Q: What does DD-RSH-CAM give for H_O in tetragonal ZrSiO4 (zirconium(IV) silicate) (I4_1/amd) (remark: this charge state isn't settled)?
A: The nearest-neighbour distance d_NN of H (neighbour: Si), charge +1 is 1.53 Å, the off-centre displacement of the H atom at charge +1 is 0.25 Å, the nearest-neighbour distance d_NN of H (neighbour: Si), charge 0 is 1.47 Å, the off-centre displacement of the H atom at charge 0 is 0.50 Å, the nearest-neighbour distance d_NN of H (neighbour: Zr), charge -2 is 1.85 Å and the off-centre displacement of the H atom at charge -2 is 1.07 Å.